Simulation summary

| crystal | space group | system | functional | density of states within about 0.4 eV of the Fermi energy [states/eV per atom] |
|---|---|---|---|---|
| Hf2AlGe4 | P-4m2 | - | TM | 0.269 |
| D022 TaPd3 | - | Ti atom occupying a Ta lattice site (TiTa), 1/9 substitution | HSEsol | 0.274 |
| HfV6P4 | P-6m2 | neutral Hf on the vanadium site (Hf(V)) (4-fold site), 33-atom supercell | DFT-r2SCAN | 0.767 |
| Nb3Au2 | I4/mmm | Sb substituting for Au, 1 in 10 | r2SCAN+SOC | 0.575 |